DFT results

We ran r2SCAN+rVV10 on a Ti atom occupying a Sn lattice site (TiSn) in 1T-tin diselenide (#164) (1 out of 9) and found that its substitution energy is -1.98 eV.
We ran DFT-HSE06 on the (001) facet of Hf2RuAu6 (#12) (12.4 Å thick) and found that its density of states within about 0.2 eV of the Fermi level is 0.249 states/eV per atom.
When La5P4S (I4/mmm) is calculated with SevenNet-0 (machine-learned potential), the lowest optical phonon at the zone centre (negative if imaginary) is 44.00 cm⁻¹.
When a Te atom occupying a Sb lattice site (TeSb) (next to 1 Al, 2 Ga and 1 In) in InGa4AlSb6 (#3) (1 out of 24) is calculated with MS-PBEl, the calculated gap between filled and empty levels is 0.000 eV.
When the (100) facet of magnesium acetylide (#136) (11.8 Å thick) is calculated with PET-OMAD-S (machine-learned potential), the surface energy is 1.17 J/m².
When the (0001) surface of D019 WIr3 (P63/mmc) (8.8 Å film) is calculated with r2SCAN+rVV10, the work function is 5.48 eV.
When FeCo8 (I4/mmm) is calculated with DFT-PBEsol, the calculated band gap is 0.00 eV.
When a sheet of Sr2SnI6 (C2/m) (2 layers) is calculated with r2SCAN+D3(BJ), the electron affinity is 3.52 eV.
We ran DFT-PBEsol on Sn2GeTeSe3 (#8) and found that its energy of formation is -0.27 eV per atom.
We ran DFT-PBEsol on a (001) film of HfSnO4 (ca. 10 Å thick, in the ordered crystal's own setting) and found that its lattice constant a is 4.835 Å, its lattice constant b is 5.734 Å, its mean distance to the nearest neighbour is 2.003 Å and its height between the outermost atoms is 9.547 Å.
When a Bi atom occupying a Ge lattice site (BiGe) (site 1 of 2) in Ag4CdGe2S7 (#9) (1 out of 4) is calculated with r2SCAN+rVV10, the substitution energy is 1.34 eV.
We ran DFT-PBEsol on Ba2PdSe (#166) (remark: doubtful) and found that its static permittivity is 18.9.
We ran DFT-PBEsol on a (10-11) film of Au4InGa2 (about 11 Å thick (on the ordered crystal's own axes), with Si for the outermost Ga) and found that its mean distance to the nearest neighbour is 2.565 Å, its height between the outermost atoms is 8.949 Å and its distance from a replaced site to the nearest atom of the rest of the film is 2.424 Å.
We ran DFT-r2SCAN on MnFe4Ni15 (#123) and found that its energy of formation is -0.15 eV per atom.
We ran HSEsol+SOC on BaRa3Te4 (Pm-3m) and found that its mean electron mass is 0.36 electron masses.
We ran DFT-r2SCAN on Se substituting for Sb in CsSnSb (P3m1) (1 in 9) (remark: doubtful) and found that its substitution energy is -0.16 eV.
When Ir2CoZn (#119) is calculated with PET-OMat-S (machine-learned potential), the volume is 13.3 Å³ per atom.
When a neutral Se vacancy (VSe) (next to 3 Ba and 3 Ca) in BaCa3Se4 (#194) (48-site supercell, all Δμ = 0 relative to the elemental phases) is calculated with DFT (LDA) (remark: doubtful: it includes the strain energy of another functional's geometry), the defect formation energy is 5.23 eV.
We ran DFT-HSE06 on Co5Rh2Ni (#8) and found that its net moment is 1.48 μB per atom.
When the (010) facet of Mn2PAs (#31) (10.6 Å thick) is calculated with DFT-PBEsol, the density of states within about 0.2 eV of the Fermi level is 0.661 states/eV per atom, the spin polarisation near the Fermi level is -13.94 % and the largest spin moment on one atom is 2.437 μB.
We ran HSE06+D3(BJ) on a Bi atom occupying a Te lattice site (BiTe) in Ga4TeS3 (#156) (1 out of 4) and found that its calculated gap between filled and empty levels is 0.000 eV.
When Ni7Ge (#187) is calculated with revTPSS (remark: doubtful: it includes the strain energy of another functional's geometry), the energy of formation is -0.14 eV per atom.
We ran DFT-PBEsol on the (11-20) facet of Pt2Zn4AlSi (#187) (8.4 Å thick) and found that its density of states within about 0.2 eV of the Fermi level is 0.255 states/eV per atom.
We ran DFT-r2SCAN on Sc5HfN6 (#12) and found that its shortest distance between two atoms is 2.222 Å.
When a neutral Hf-on-Sn antisite (HfSn) in HfZrSn (#62) (24-atom host supercell) is calculated with AM05, the density of states within about 0.4 eV of the Fermi level is 0.850 states/eV per atom.
When Ba2Cu3AuP8 (#5) is calculated with r2SCAN-L (remark: doubtful: it includes the strain energy of another functional's geometry), the energy of formation is -0.41 eV per atom.
We ran r2SCAN+D4 on a N atom occupying an O lattice site (NO) (site 1 of 6) in La3LuO6 (#6) (1 out of 18) and found that its substitution energy is 5.44 eV.
When the (100) facet of rubidium tin trichloride (#11) (16.5 Å thick) is calculated with MACE-MPA-0+D3(BJ) (machine-learned potential), the surface energy is 0.22 J/m².
When the (010) surface of Sc4CP2 (Pbam) (5.2 Å film) is calculated with r2SCAN+D3(BJ), the density of states within about 0.2 eV of the Fermi level is 1.060 states/eV per atom.
We ran r2SCAN+D3(BJ) on the (110) facet of HgZn2S3 (#4) (11.4 Å thick) and found that its calculated smallest direct gap is 2.030 eV.
We ran DFT-PBEsol on RbPdF6 (#166) and found that its volume is 16.1 Å³ per atom.
We ran GAM on the (100) surface of IrIn2 (I4/mcm) (12.8 Å film) and found that its density of states within about 0.2 eV of the Fermi level is 0.490 states/eV per atom.